First-principles data

According to GGA-PBEsol, Rb2Pt (space group Fm-3m, No. 225) has a Hill-averaged shear modulus G_H of 6.87 GPa, a Young's modulus (Voigt–Reuss–Hill average) of 17.96 GPa, a C11 of 28.07 GPa, a C12 of 9.17 GPa and a C44 of 5.54 GPa. At the PET-OMat-S (machine-learned potential) level, Ta2Nb2CN3 (space group Pmm2, No. 25) shows a Hill-averaged shear modulus G_H of 199.9 GPa, a Young's modulus (Voigt–Reuss–Hill average) of 494.6 GPa, a ν_VRH of 0.237, a speed of sound (longitudinal, polycrystalline) of 7.200 km/s, a polycrystalline shear wave velocity of 4.229 km/s and a Θ_D (elastic) of 624.3 K. At the MACE-MPA-0 (machine-learned potential) level, Y2Si3 (space group Imm2, No. 44) shows a Hill-averaged shear modulus G_H of 45.72 GPa, a Young's modulus (Voigt–Reuss–Hill average) of 114.6 GPa, a ν_VRH of 0.253, a speed of sound (longitudinal, polycrystalline) of 5.821 km/s, a polycrystalline shear wave velocity of 3.347 km/s and a Θ_D (elastic) of 399.1 K. At the MACE-MPA-0 (machine-learned potential) level, BaNiSn2 (space group R-3m, No. 166) shows a Hill-averaged shear modulus G_H of 26.19 GPa, a Young's modulus (Voigt–Reuss–Hill average) of 66.00 GPa, a C11 of 90.65 GPa, a C12 of 25.16 GPa, a C13 of 32.03 GPa and a C33 of 58.75 GPa.